Computed values

Crystal, Space group, Theory, Remark, Onset of direct absorption at 1 per μm [eV], Calculated onset above band gap [eV], Onset of direct absorption at 10 per μm [eV], Direct absorption at 589 nm [per μm], Efficiency of an ideal solar cell 0.5 μm thick by direct absorption [%]
C6H8N2O2, P-1, r2SCAN+rVV10 shifted to the HSE06 gap, -, 4.65, 0.14, 4.68, 0.00, 0.0
NaHoP2O7, P21/c, r2SCAN shifted to the HSE06 gap, 4f levels left out, 8.29, 0.96, 8.62, 0.00, 0.0